Calculated properties

Within DFT (PBE), BiFeO3 (R3c) (biaxially strained by +1% in the (0001) plane, cell otherwise fixed) (remark: not the ground state) is found to have a net magnetization of 0.86 μ_B/atom. As measured, BiFeO3 (perovskite) has a saturation moment per atom of 0.01 μB (in a saturating field, 5 K, weak ferromagnetism of canted antiferromagnet, epitaxial film, SQUID magnetometry).